Compound & Space group & System & Functional & Result \\
\hline
Y$_{5}$IrZn$_{4}$ & P4/mmm & - & GGA-PBEsol & average DOS within approximately ±0.4 eV of the Fermi level 0.750 states/eV per atom \\
Zr$_{3}$InC & Cmcm & point defect $\mathrm{Ga_{In}}$, on 1 of 6 sublattice sites & r2SCAN-L & average DOS within approximately ±0.4 eV of the Fermi level 0.646 states/eV per atom \\
Y$_{5}$Si$_{3}$ & P6$_{3}$/mcm & point defect $\mathrm{Ta_{Y}}$ (15-fold site), on 1 of 20 sublattice sites & HSE06 & average DOS within approximately ±0.4 eV of the Fermi level 0.446 states/eV per atom \\
V$_{2}$CoNiSi$_{2}$ & P$\bar{4}$m2 & - & GGA-PBEsol & average DOS within approximately ±0.4 eV of the Fermi level 1.123 states/eV per atom \\
Rh3CoAl4 & P4/mmm & neutral Al vacancy (8-fold site), 32-atom cell & HSEsol & average DOS within approximately ±0.4 eV of the Fermi level 0.178 states/eV per atom; DOS spin polarization near E$_{F}$ 12.35 %; total magnetic moment per cell 2.578 Bohr magnetons; maximum spin magnetic moment on a single atom 1.176 Bohr magnetons \\
La$_{2}$PtAl$_{3}$ & R$\bar{3}$m & point defect $\mathrm{N_{i}}$[0], simulation box of 24 atoms & rMS-RPBEl & average DOS within approximately ±0.4 eV of the Fermi level 0.533 states/eV per atom \\
NaRuBi$_{2}$O$_{6}$ & R3 & point defect $\mathrm{V_{Bi}}$[0] (site 1 of 2), simulation box of 30 atoms & optB88-vdW & average DOS within approximately ±0.4 eV of the Fermi level 0.512 states/eV per atom \\
RuZnSn$_{4}$ & I4/mcm & point defect $\mathrm{Ag_{Ru}}$, on 1 of 4 sublattice sites & r²SCAN & average DOS within approximately ±0.4 eV of the Fermi level 0.401 states/eV per atom \\
Zr$_{2}$PtNi$_{3}$Si$_{4}$ & P$\bar{4}$m2 & - & GGA-PBEsol & average DOS within approximately ±0.4 eV of the Fermi level 0.460 states/eV per atom \\
Ru$_{2}$BiPb$_{3}$ & C2/m & - & r²SCAN & average DOS within approximately ±0.4 eV of the Fermi level 0.563 states/eV per atom; polycrystalline shear modulus in the Voigt-Reuss-Hill approximation 34.69 GPa; E$_{Hill}$ 82.71 GPa; Poisson's ratio ν$_{H}$ in the Hill approximation 0.192; isotropic aggregate V$_{P}$ 2.852 km s⁻¹; aggregate shear-wave velocity V$_{S}$ 1.761 km s⁻¹ \\
La$_{6}$In$_{2}$NO & Fm$\bar{3}$m & point defect $\mathrm{V_{O}}$[0], simulation box of 40 atoms & HSE06 & average DOS within approximately ±0.4 eV of the Fermi level 0.468 states/eV per atom \\
Hf$_{2}$GaN & R$\bar{3}$m & point defect $\mathrm{Pb_{Hf}}$, on 1 of 14 sublattice sites & HISS & average DOS within approximately ±0.4 eV of the Fermi level 0.282 states/eV per atom \\